## EuAlSiN3 (P21)
r²SCAN results
cell volume per atom: 12.1 Å^3/atom